Calculated properties

- perovskite calcium ruthenium trioxide(100) surface, 8.3 Å thin film: DFT (r2SCAN) (remark: doubtful: it includes the strain energy of another functional's geometry) surface energy per unit area 1.47 J m-2
- ScVGe4 (space group F222), (110) surface, 8.8 Å film: DFT (PBE) surface energy per unit area 1.11 J m-2
- Pd6Ge2Si(10-10) surface (space group P-62m), 11.6 Å thin film: DFT (PBE) surface energy per unit area 1.23 J m-2
- MgZn2O3(010) surface (space group Imm2), 14.5 Å thin film: SevenNet-0 (machine-learned potential) surface energy per unit area 0.92 J m-2
- NaCl-type cadmium selenide(001) surface, 17.0 Å thin film: AM05 (remark: doubtful: it includes the strain energy of another functional's geometry) surface energy per unit area 0.30 J m-2
- AgBiS(010) surface (space group Pnma), 6.6 Å thin film: DFT (PBEsol) (remark: doubtful: it includes the strain energy of another functional's geometry) surface energy per unit area 0.19 J m-2
- hexagonal close-packed ruthenium(0001) surface, 4.2 Å thin film: DFT (PBEsol) surface energy per unit area 2.93 J m-2
- WMoGe2Si2(010) surface (space group Amm2), 7.0 Å thin film: r2SCAN+SOC (remark: doubtful: it includes the strain energy of another functional's geometry) surface energy per unit area 2.03 J m-2
- matlockite-type BaFI(100) surface, 13.8 Å thin film: DFT (PBEsol) surface energy per unit area 0.36 J m-2
- MgGeN2 (space group P3m1), (11-20) surface, 6.5 Å film: DFT (PBE) surface energy per unit area 1.09 J m-2
- Y2Sc3N5 (space group C2/m), (100) surface, 9.5 Å film: PET-MAD-S 1.6 (machine-learned potential) surface energy per unit area 3.14 J m-2
- ordered Sn0.5Ge0.25Si0.25(010) surface (space group Cm), 8.3 Å thin film: DFT (PBEsol) surface energy per unit area 0.65 J m-2
- CoCu(001) surface (space group P2/m), 18.2 Å thin film: DFT (PBEsol) surface energy per unit area 2.05 J m-2
- WMo5 (space group C2/m), (100) surface, 7.7 Å film: SevenNet-0 (machine-learned potential) surface energy per unit area 2.92 J m-2
- rocksalt scandium phosphide(110) surface (space group Fm-3m), 5.6 Å thin film: DFT (PBEsol) surface energy per unit area 1.82 J m-2
- cubic magnesium germanide(311) surface, 17.3 Å thin film: PBEsol+D3(BJ) surface energy per unit area 1.55 J m-2